Calculated properties

monoclinic Hf3 S4 Te4 Zr1 (Pm), ultrathin sheet, 2 ML by DFT (LDA) -> computed band-gap energy 0.00 eV
rhombohedral Ge5 S1 Se3 Te1 (R3m) by DFT (r2SCAN) -> computed band-gap energy 0.35 eV
Au3 Ca1 Zn3, (0001)-oriented film, around 10 Å in thickness, indices relative to the ordered structure's axes, outermost Ca exchanged for Ba by hybrid DFT (HSE06) -> computed band-gap energy 0.00 eV
BSi2P (I-42d) by DFT (LDA) -> computed band-gap energy 0.27 eV
tetragonal As2 Ba1 Ir2 (100) surface (I4/mmm), 6.1 Å thin film by hybrid DFT (HSE06) -> computed band-gap energy 0.00 eV
orthorhombic Nb (001) surface (Cccm), 21.6 Å thin film by hybrid DFT (HSE06) -> computed band-gap energy 0.00 eV; vs observed: bulk Nb (Im-3m): band gap 0 eV (a metal, no gap)
monoclinic Hg1 Mg2 Se3 (Cc) by DFT (r2SCAN) -> computed band-gap energy 1.72 eV
monoclinic Mo1 Nb1 Se4 (C2/m) by HSE06+D3(BJ) -> computed band-gap energy 0.00 eV
monoclinic Hf4 S5 Se5 Zr1 (Cm), ultrathin sheet, 1L by r2SCAN+D3(BJ) -> computed band-gap energy 1.11 eV
Ni4 Sn2 Sr1, (101)-oriented film, ≈8 Å thick, Ni → Cu substitution at the outermost Ni sites by hybrid DFT (HSE06) -> computed band-gap energy 0.00 eV
orthorhombic O1 Sr2 Te1 (Cmcm) by hybrid DFT (HSE06) -> computed band-gap energy 2.29 eV
trigonal Sn1 Te2 (0001) surface (P-3m1), 5.7 Å thin film by HISS (remark: doubtful) -> computed band-gap energy 0.54 eV
tetragonal Au1 Cs2 H5 (100) surface (I4mm), 15.5 Å thin film by TASK -> computed band-gap energy 2.61 eV
tetragonal Ba9 In4 (101) surface (I4/m), 5.4 Å thin film by DFT-PBEsol -> computed band-gap energy 0.00 eV
trigonal I1 Na1 Ni1 O6 (P312) by DFT (r2SCAN) -> computed band-gap energy 1.75 eV
Cr1 Fr1 Se2, (11-20)-oriented film, around 8 Å in thickness, indices relative to the ordered structure's axes, outermost Fr exchanged for Na by hybrid DFT (HSE06) -> computed band-gap energy 0.99 eV